Formula & Case & Method & Atomic-sphere magnetic moment of the SiH2 group at t = 8.61 fs [μB] & Atomic-sphere magnetic moment of the SiH2 group at t = 18.56 fs [μB] & Atomic-sphere magnetic moment of the SiH2 group at t = 29.89 fs [μB] & Atomic-sphere magnetic moment of the SiH2 group at t = 48.21 fs [μB] & Atomic-sphere magnetic moment of the SiH2 group at t = 79.01 fs [μB] & Atomic-sphere magnetic moment of the SiH2 group at t = 114.21 fs [μB] \\
\hline
(100) face of Si0.5Ge0.5, 2×1 reconstructed and covered with one hydrogen per dimer atom, after gaining 0.8 HCl units per square nanometer & recoil ejection of SiH2 from the surface, 6.202 eV center-of-mass recoil of SiH2 along the outward normal, with its Si atom 1.84 Å below the highest atom and 2 Si-Si bonds to the substrate, cell area 1.22 nm², T = 0 K, one trajectory & r²SCAN molecular dynamics & 0.00 & 0.00 & 0.00 & 0.00 & 0.02 & 0.00 \\